Calculated properties

BiAu2Pd2 [P4/mbm]
functional: GGA-PBEsol
DOS within ~0.2 eV of EF: 0.485 states/eV per atom
elastic constant C11: 147.3 GPa
elastic constant C12: 151.3 GPa
elastic constant C13: 132.7 GPa
elastic constant C33: 137.3 GPa
elastic constant C44: 65.40 GPa

ZnAg5As [P4/mmm]
functional: r²SCAN
DOS within ~0.4 eV of EF: 0.303 states/eV per atom

AlZn5Ag2 [I4/mmm]
functional: r²SCAN
DOS within ~0.4 eV of EF: 0.277 states/eV per atom

Hf2ZrPt3Al3 [Amm2]
functional: HSE
remark: doubtful: the cells may differ in a second way, such as a distortion that only some of them made, so their differences needn't come from the stated change
DOS within ~0.4 eV of EF: 0.482 states/eV per atom

Ga2In2BAs5 [I-4m2], Te atom occupying a B lattice site, 1 in 5
functional: HSE
remark: doubtful: the cell isn't fully relaxed
theoretical widest band gap in the vicinity of the Fermi level: 1.089 eV
theoretical electronic gap between occupied and empty levels: 0.000 eV

Pt2Co4NiAl7 [Pm]
functional: GGA-PBEsol
DOS within ~0.4 eV of EF: 0.478 states/eV per atom
spin polarisation near the Fermi level: 4.73 %
highest spin magnetic moment among all atomic sites: 0.605 μB
ΔE_mix vs. P2/m Pt2Ni5Al7 and P2/m Pt2Co5Al7: 4.361 meV per atom

L21 FeCo2Si, Pt atom occupying a Fe lattice site, 25% Pt
functional: LDA
DOS within ~0.4 eV of EF: 1.001 states/eV per atom
spin polarisation near the Fermi level: -54.91 %
net spin magnetic moment per cell: 16.71 μB
highest spin magnetic moment among all atomic sites: 2.585 μB

Ni6Pt2Ge3Si5 [Pm], neutral Ni vacancy defect (site 5 of 6), 32-atom cell, from the pure elements
functional: AM05
remark: doubtful: it includes the strain energy of another functional's geometry
formation energy: 1.82 eV

AgAu2RhMg4 [R-3m]
functional: GGA-PBEsol
lowest zone-center optical phonon frequency (negative if imaginary): 58.59 cm^-1

La8Ge5Te [I-4], Sn atom occupying a Ge lattice site (site 1 of 2), 1 in 10
functional: r²SCAN
ΔE_sub: 0.24 eV

baddeleyite (zirconium oxide), (110) surface plane, 3.6 Å film
functional: optPBE-vdW
IP: 6.72 eV

NiCo3V2 [C2]
functional: GGA-PBEsol
magnetic moment per atom: 0.25 μB per atom